elementary step MoF6* → MoF5* + F* on Al-covered Mo(321) with 5.4 preadsorbed Al atoms per nm², 1.11 nm² surface supercell by harmonic transition-state theory on r2SCAN+rVV10//rev-vdW-DF2 (remark: the same calculation in rev-vdW-DF2 missed its lab check on clean surfaces' barriers; may be too fast, as any rise to the separated fragments isn't counted) → base-10 logarithm of the forward reaction rate constant in s⁻¹ at 200 °C 13.0, base-10 logarithm of the forward reaction rate constant in s⁻¹ at 300 °C 13.1, base-10 logarithm of the forward reaction rate constant in s⁻¹ at 400 °C 13.1, log10 γ at 300 °C, γ = reaction probability per gas-surface collision 0.0
cyclo[C(CH)CHCHCHCH]* → cyclo[C(C)CHCHCHCH]* + H* on Rh(100) by harmonic transition-state theory on RPBE//rev-vdW-DF2 → base-10 logarithm of the forward reaction rate constant in s⁻¹ at 200 °C 7.8, base-10 logarithm of the forward reaction rate constant in s⁻¹ at 300 °C 8.7, base-10 logarithm of the forward reaction rate constant in s⁻¹ at 400 °C 9.4, lg(k_rev/s⁻¹) at 300 °C, site-normalised, unit coverages 7.4